Computed values

RbTlSn2Cl6 (space group R3) (on the lattice of RbTlPb2Cl6) was studied in r2SCAN meta-GGA (remark: without LO-TO splitting), where its highest zone-center phonon equals 263 cm⁻¹. Within CHGNet 0.3.0 (machine-learned potential), ZrTe (space group P-6m2) (-1.5% uniaxial strain along [11-20]) (remark: doubtful: it relaxed to a cell whose proportions differ from the given one's by over 8%) is found to have a lowest optical phonon at the zone centre (negative if imaginary) of 114.7 cm⁻¹. Within r2SCAN meta-GGA, B2PAs (space group P-4m2, #115) (8 GPa) (remark: without LO-TO splitting) is found to have a highest zone-center phonon of 803 cm⁻¹. TaPd (space group P4/nmm, #129) (+1.6% uniaxial strain parallel to [100]) was studied in HSE06 hybrid DFT, where its volume equals 16.4 Å³ per atom. Al8NP7 (space group P-4m2, #115) was studied in GFN1-xTB (tight binding), where its elastic constant C44 equals 49.15 GPa, its Poisson's ratio (Hill average) equals 0.277, its Vickers hardness (empirical estimate) equals 5.632 GPa, its longitudinal speed of sound in a polycrystal equals 7.267 km/s, its transverse speed of sound in a polycrystal equals 4.039 km/s and its elastic Debye temperature equals 491.1 K. Within PET-OMat-S (machine-learned potential), Tl3SbS3 (space group R3m, #160) is found to have a formation energy of -0.35 eV per atom. Within DFT-LDA, Mg3CdZn2O6 (space group P3m1, #156) is found to have a calculated band gap of 0.57 eV. SrPtAs (space group P63/mmc, #194) was studied in DFT (PBEsol), where its density of states within about 0.2 eV of the Fermi level equals 0.651 states/eV per atom, its Drude plasma energy (mean over directions) equals 4.710 eV, its Drude plasma energy (in the basal plane) equals 5.661 eV, its Drude plasma energy (along c) equals 1.567 eV, its resistivity times mean free path, ρλ (mean over directions) equals 14.66 10⁻¹⁶ Ω m² and its resistivity times mean free path, ρλ (in the basal plane) equals 10.48 10⁻¹⁶ Ω m². Ti3SSe5 (space group P3m1) (at 2 GPa) was studied in TASK, where its density of states within about 0.2 eV of the Fermi level equals 0.162 states/eV per atom. CsLi2BiBr6 (space group R-3) (+1% biaxial strain in the (10-10) plane) was studied in DFT (PBEsol), where its volume equals 36.3 Å³ per atom. BaPdTe (space group P-6m2, #187) was studied in rev-vdW-DF2, where its volume equals 30.0 Å³ per atom. CaAl2C2 (space group P-3m1, #164) (-3.6% equibiaxial strain in (0001), other strain components zero) was studied in DFT (PBEsol), where its calculated band gap equals 0.72 eV. Within HSE06 hybrid DFT, ordered Mo0.25W0.75N2 (space group P-6m2, #187) is found to have a bulk modulus of 392 GPa. Within PET-OMAD-S (machine-learned potential), ordered Ga0.75Al0.25Sb (space group Amm2, #38) (-1.2% uniaxial strain parallel to [001]) is found to have a volume of 28.6 Å³ per atom. Within PET-OMAD-S (machine-learned potential), Hf4GeC3 (space group Pm-3m) is found to have a volume of 14.1 Å³ per atom. Within r2SCAN meta-GGA, AgCuCdSnTe4 (space group I-4, #82) is found to have a volume of 32.0 Å³ per atom. Within DFT (PBEsol), Cu2ZnSnSeS3 (space group Cm) is found to have a density of states within about 0.4 eV of the Fermi level of 0.170 states/eV per atom, a shear modulus (Hill average) of 28.71 GPa, a Young's modulus (Hill average) of 76.52 GPa, a highest zone-centre vibration of the computed cell of 309.7 cm⁻¹, an energy of mixing from Cu2ZnSnS4 and Cu2ZnSnSe4 in the P-42m structure of 4.808 meV/atom and a Poisson's ratio (Hill average) of 0.333. Within HSE06 hybrid DFT, Sc4Ga2N (space group I4/mmm, #139) is found to have a density of states within about 0.2 eV of the Fermi level of 0.377 states/eV per atom. Fe3PbSn2 (space group P6/mmm) was studied in LDA (VWN) (remark: not the ground state), where its density of states within about 0.2 eV of the Fermi level equals 0.989 states/eV per atom, its spin polarisation near the Fermi level equals -25.50 % and its largest spin moment on one atom equals 1.783 μB. La2AuO2 (space group I4/mmm) was studied in r2SCAN meta-GGA, where its resistivity times mean free path, ρλ (along c) equals 1340 10⁻¹⁶ Ω m². Mn4Al4SiGe3 (space group I4mm, #107) was studied in r2SCAN meta-GGA, where its volume equals 14.6 Å³ per atom. Sr2IrH5 (space group I4mm, #107) (+2.4% uniaxial strain parallel to [001]) was studied in mBEEF, where its energy relative to the unstrained cell equals 1.972 meV/atom and its uniaxial stress, positive in tension equals 2.051 GPa. Within optB88-vdW, CuO (space group P42/mmc, #131) (under biaxial strain of +4.5% in the (100) plane) is found to have a density of states within about 0.2 eV of the Fermi level of 0.585 states/eV per atom, a mean Fermi velocity of 2.786 10⁵ m/s, an energy relative to the unstrained cell of 38.37 meV/atom and a mean in-plane stress, positive in tension of 11.92 GPa. Zr2TiS2Se4 (space group P-3m1, #164) was studied in HSE06+D3(BJ), where its calculated band gap equals 0.39 eV. TaMo3 (space group P4/mmm) was studied in TM, where its formation energy equals -0.13 eV per atom. Si2MoVN4 (space group P3m1) was studied in HSE06 hybrid DFT, where its calculated band gap equals 0.00 eV. Within PET-MAD-S 1.6 (machine-learned potential), SrCaLa4In2N2 (space group I4/mmm) is found to have an elastic Debye temperature of 291.3 K. AgCuTl2Se4 (space group I-42m, #121) was studied in PET-OMat-S (machine-learned potential), where its elastic constant C44 equals 22.58 GPa, its highest zone-centre vibration of the computed cell equals 178.5 cm⁻¹, its Poisson's ratio (Hill average) equals 0.342, its longitudinal speed of sound in a polycrystal equals 3.128 km/s, its transverse speed of sound in a polycrystal equals 1.534 km/s and its elastic Debye temperature equals 168.2 K. Within DFT-LDA, ScGe2InSe5 (space group P3m1, #156) is found to have a density of states within about 0.2 eV of the Fermi level of 0.300 states/eV per atom. Within DFT (PBEsol), Sc2GaAl3 (space group Pmm2) is found to have a volume of 17.7 Å³ per atom. Rh4ZnGe2 (space group P4/mmm, #123) was studied in vdW-DF3-opt2 (remark: doubtful: it includes the strain energy of another functional's geometry), where its formation energy equals -0.46 eV per atom. Within HSE06 hybrid DFT, CsHgBiF6 (space group P312, #149) (remark: doubtful) is found to have an electron effective mass of 6.41 electron masses.